Within r2SCAN meta-GGA, Pb2TeSe in P4/mmm is found to have a mixing energy relative to PbTe and PbSe in the Fm3̄m structure of 34.91 meV atom⁻¹.
Within r2SCAN meta-GGA, cubic Pb₄TeSe₃ in Pm3̄m is found to have a mixing energy relative to PbTe and PbSe in the Fm3̄m structure of 28.08 meV atom⁻¹.